{"compound": "the gas-phase dissociative ionization e⁻ + SiMe(NMe2)2 → SiMe(NMe2) + NMe2⁺ + 2 e⁻", "method": "ωB97M-V//ωB97X-D3(BJ)", "remark": "not checked against measurements; a ground state's spin is unsure; the ion is taken intact, though it has a lower isomer", "thermochemical threshold energy at 0 K [eV]": 10.92}
{"compound": "the gas-phase dissociative electron attachment e⁻ + SnMe(NH2)2 → SnMe(NH2) + NH2⁻", "method": "PBE0-D3(BJ)//ωB97X-D3(BJ)", "remark": "not checked against measurements", "thermochemical threshold energy at 0 K [eV]": 1.08}
{"compound": "formation of the CO⁺ fragment ion via e⁻ + Fe(CO) → Fe + CO⁺ + 2e⁻ in the gas phase", "method": "CCSD(T)//ωB97X-D3(BJ)", "remark": "not checked against measurements; a ground state's spin is unsure; the neutral has a lower form", "thermochemical threshold energy at 0 K [eV]": 14.08}
{"compound": "gas-phase dissociative ionization e⁻ + GaH2Ph → GaHPh + H⁺ + 2 e⁻", "method": "CCSD(T)//ωB97X-D3(BJ)", "remark": "not checked against measurements", "thermochemical threshold energy at 0 K [eV]": 17.09}
{"compound": "SbCl₂⁻ formation through loss of neutral CF₃ in DEA to gaseous Sb(CF₃)Cl₂", "method": "PBE0-D3(BJ)//ωB97X-D3(BJ)", "remark": "not checked against measurements; a ground state's spin is unsure", "thermochemical threshold energy at 0 K [eV]": 0.35}
{"compound": "gas-phase dissociative ionization e⁻ + AsHPh → AsH⁺ + Ph + 2 e⁻", "method": "CCSD(T)//ωB97X-D3(BJ)", "remark": "not checked against measurements", "thermochemical threshold energy at 0 K [eV]": 12.59}
{"compound": "the gas-phase dissociative ionization e⁻ + AlMe2(CH2SiMe3) → AlMe2 + CH2SiMe3⁺ (rearranged) + 2 e⁻", "method": "r²SCAN-D4//ωB97X-D3(BJ)", "remark": "not checked against measurements", "thermochemical threshold energy at 0 K [eV]": 9.90}
{"compound": "WHCl + Cl⁻ channel of DEA to gaseous WHCl₂", "method": "r²SCAN-D4//ωB97X-D3(BJ)", "remark": "not checked against measurements", "thermochemical threshold energy at 0 K [eV]": 0.98}
{"compound": "gas-phase dissociative electron attachment e⁻ + SiH3(CH2Ph) → SiH2(CH2Ph) + H⁻", "method": "B2GP-PLYP-D3(BJ)//ωB97X-D3(BJ)", "remark": "not checked against measurements", "thermochemical threshold energy at 0 K [eV]": 3.32}
{"compound": "gas-phase dissociative electron attachment e⁻ + Zr(iPr)Cl3 → ZrCl3 + iPr⁻", "method": "r²SCAN-D4//ωB97X-D3(BJ)", "remark": "not checked against measurements", "thermochemical threshold energy at 0 K [eV]": 2.91}
{"compound": "gas-phase DEA pathway from BBr₂(SH) to the fragment anion SH⁻ and its neutral counterpart BBr₂", "method": "ωB97M-V//ωB97X-D3(BJ)", "remark": "not checked against measurements", "thermochemical threshold energy at 0 K [eV]": 2.26}
{"compound": "dissociative attachment of a free electron to HfCl₄(C₂H₄) (gas phase, products HfCl₃(C₂H₄)⁻ and Cl)", "method": "r²SCAN-D4//ωB97X-D3(BJ)", "remark": "not checked against measurements", "thermochemical threshold energy at 0 K [eV]": 1.75}
{"compound": "gas-phase dissociative ionization e⁻ + YCl2(NHMe) → YCl2⁺ + NHMe + 2 e⁻", "method": "r²SCAN-D4//ωB97X-D3(BJ)", "remark": "not checked against measurements", "thermochemical threshold energy at 0 K [eV]": 10.36}
{"compound": "dissociative (e,2e) reaction of gas-phase AsCl₂Br leading to neutral AsCl₂ and the Br⁺ ion", "method": "r²SCAN-D4//ωB97X-D3(BJ)", "remark": "not checked against measurements", "thermochemical threshold energy at 0 K [eV]": 14.45}
{"compound": "gas-phase dissociative ionization e⁻ + SiMeEt → SiMe + C2H5⁺ + 2 e⁻", "method": "PBE0-D3(BJ)//ωB97X-D3(BJ)", "remark": "not checked against measurements", "thermochemical threshold energy at 0 K [eV]": 11.03}
{"compound": "the gas-phase dissociative electron attachment e⁻ + W(vinyl)F5 → W(vinyl)F4⁻ (rearranged) + F", "method": "PBE0-D3(BJ)//ωB97X-D3(BJ)", "remark": "not checked against measurements; a ground state's spin is unsure", "thermochemical threshold energy at 0 K [eV]": 1.81}
{"compound": "Ni(C₂H₄)(CO)₂⁻ + CO⁺ ion-pair channel of gas-phase Ni(C₂H₄)(CO)₃ under electron impact", "method": "ωB97M-V//ωB97X-D3(BJ)", "remark": "not checked against measurements", "thermochemical threshold energy at 0 K [eV]": 14.60}
{"compound": "gas-phase DI channel e⁻ + AuF₃ → 2e⁻ + AuF₂⁺ + F", "method": "ωB97M-V//ωB97X-D3(BJ)", "remark": "not checked against measurements", "thermochemical threshold energy at 0 K [eV]": 13.78}
{"compound": "gas-phase dissociative electron attachment e⁻ + Si(O)MeCl → SiMeCl⁻ + O", "method": "B2GP-PLYP-D3(BJ)//ωB97X-D3(BJ)", "remark": "not checked against measurements", "thermochemical threshold energy at 0 K [eV]": 5.34}
{"compound": "gas-phase ion-pair formation e⁻ + SiH(OMe)3 → SiH(OMe)2⁺ + OCH3⁻ + e⁻", "method": "B2GP-PLYP-D3(BJ)//ωB97X-D3(BJ)", "remark": "not checked against measurements", "thermochemical threshold energy at 0 K [eV]": 9.95}
{"compound": "the gas-phase ion-pair formation e⁻ + SbCl2(NCO) → SbCl2⁺ + NCO⁻ + e⁻", "method": "r²SCAN-D4//ωB97X-D3(BJ)", "remark": "not checked against measurements", "thermochemical threshold energy at 0 K [eV]": 8.24}
{"compound": "the gas-phase dissociative electron attachment e⁻ + GaH2Me → GaHMe⁻ + H", "method": "PBE0-D3(BJ)//ωB97X-D3(BJ)", "remark": "not checked against measurements", "thermochemical threshold energy at 0 K [eV]": 2.33}
{"compound": "dissociative attachment (e + GaS → Ga + S⁻, gas phase)", "method": "ωB97M-V//ωB97X-D3(BJ)", "remark": "not checked against measurements", "thermochemical threshold energy at 0 K [eV]": 1.38}
{"compound": "gas-phase dissociative ionization e⁻ + AlH2(OEt) → AlH2 + OEt⁺ (rearranged) + 2 e⁻", "method": "B2GP-PLYP-D3(BJ)//ωB97X-D3(BJ)", "remark": "not checked against measurements", "thermochemical threshold energy at 0 K [eV]": 11.25}
{"compound": "gas-phase dissociative ionization e⁻ + Si(OtBu)2 → Si(OtBu) + OtBu⁺ (rearranged) + 2 e⁻", "method": "ωB97M-V//ωB97X-D3(BJ)", "remark": "not checked against measurements", "thermochemical threshold energy at 0 K [eV]": 10.68}
{"compound": "dissociative attachment (e + AsBr → As⁻ + Br, gas phase)", "method": "r²SCAN-D4//ωB97X-D3(BJ)", "remark": "not checked against measurements", "thermochemical threshold energy at 0 K [eV]": 1.96}
{"compound": "the gas-phase dissociative ionization e⁻ + InMe(OAc) → InMe + OAc⁺ (rearranged) + 2 e⁻", "method": "ωB97M-V//ωB97X-D3(BJ)", "remark": "not checked against measurements", "thermochemical threshold energy at 0 K [eV]": 10.56}
{"compound": "ZrI + O⁻ channel of DEA to gaseous ZrOI", "method": "CCSD(T)//ωB97X-D3(BJ)", "remark": "not checked against measurements; some of this molecule's thresholds have a large triples correction; a ground state's spin is unsure", "thermochemical threshold energy at 0 K [eV]": 6.68}
{"compound": "the gas-phase dissociative ionization e⁻ + MoCl(CO)5 → MoCl(CO)4⁺ + CO + 2 e⁻", "method": "B2GP-PLYP-D3(BJ)//ωB97X-D3(BJ)", "remark": "not checked against measurements; a ground state's spin is unsure", "thermochemical threshold energy at 0 K [eV]": 9.18}
{"compound": "formation of the SiH₃⁺ fragment ion via e⁻ + Rh(SiH₃) → Rh + SiH₃⁺ + 2e⁻ in the gas phase", "method": "B2GP-PLYP-D3(BJ)//ωB97X-D3(BJ)", "remark": "not checked against measurements; a ground state's spin is unsure; an atom's spin-orbit lowering may be too small", "thermochemical threshold energy at 0 K [eV]": 10.85}
{"compound": "gas-phase DI channel e⁻ + InH₂I → 2e⁻ + InHI⁺ + H", "method": "B2GP-PLYP-D3(BJ)//ωB97X-D3(BJ)", "remark": "not checked against measurements", "thermochemical threshold energy at 0 K [eV]": 9.78}
{"compound": "the gas-phase dissociative ionization e⁻ + ZrCp → Zr⁺ + Cp + 2 e⁻", "method": "ωB97M-V//ωB97X-D3(BJ)", "remark": "not checked against measurements; a ground state's spin is unsure; an atom's spin-orbit lowering may be too small", "thermochemical threshold energy at 0 K [eV]": 10.54}